Computed values

[r²SCAN] (331) L21 Ru2MnGa surface: E_surf = 2.66 J/m²
[r²SCAN] (011) MgMnFe surface in Amm2, orthorhombic: E_surf = 1.25 J/m²
[r²SCAN] Zr2PS in R3m, (01-15) surface: E_surf = 0.86 J/m²
[r²SCAN] (10-1) TiMoS3 surface in P21/m, monoclinic: E_surf = 0.23 J/m²
[r²SCAN] Zr3Ru in P4/mmm, (103) surface: E_surf = 1.81 J/m²
[r²SCAN] (010) DyNi4Si surface in Cmmm, orthorhombic, non-spin-polarized: E_surf = 2.04 J/m²
[r²SCAN] (11-22) Hf5Al3C surface in P63/mcm, hexagonal: E_surf = 2.03 J/m²
[r²SCAN] (110) CaPd3O4 surface in Pm-3n, cubic: E_surf = 1.78 J/m²
[r²SCAN+rVV10] (0001) aluminum monoselenide surface in R3m, rhombohedral: E_surf = 0.12 J/m²
[r²SCAN] Ta6C3N in R3, (20-25) surface: E_surf = 3.05 J/m²
[r²SCAN+rVV10] (102) ordered BeTe0.75Se0.25 surface in I-42m, tetragonal: E_surf = 0.59 J/m²
[r²SCAN+U+rVV10] (01-11) Hg3TiS2F6 surface in P-3m1, trigonal: E_surf = 0.27 J/m²
[r²SCAN] (010) Sc5Ge4 surface in Pnma, orthorhombic: E_surf = 1.22 J/m²
[r²SCAN] Ba4Bi3O10 in I4/mmm, (110) surface: E_surf = 0.50 J/m²
[r²SCAN] (001) CrMnAs2 surface in Pmn21, orthorhombic: E_surf = 1.05 J/m²
[r²SCAN+rVV10] (110) Al2SnTe surface in I-42d, tetragonal: E_surf = 0.68 J/m²